When Y6UO12 (R-3) is calculated with r2SCAN (on a learned potential's structures, which DFT didn't relax again where its forces were small, with any size correction from that potential's own relaxations) (remark: here with no correction for the supercell's size), the Em (O vacancy, 3D) is 1.16 eV.
When NiAs₂O₄ (P4₂/mbc) is calculated with r2SCAN+U (on a learned potential's structures, which DFT didn't relax again where its forces were small, with any size correction from that potential's own relaxations) (remark: here with no correction for the supercell's size), the Em (O vacancy, 3D) is 1.47 eV.
When K2Ti4O9 (C2/m) is calculated with r2SCAN+rVV10 (on a learned potential's structures, which DFT didn't relax again where its forces were small, with any size correction from that potential's own relaxations), the Em (O vacancy, 3D) is 3.78 eV.
When TiSnO₄ (Cmmm) is calculated with r2SCAN (on a learned potential's structures, which DFT didn't relax again where its forces were small, with any size correction from that potential's own relaxations), the Em (O vacancy, 3D) is 2.06 eV.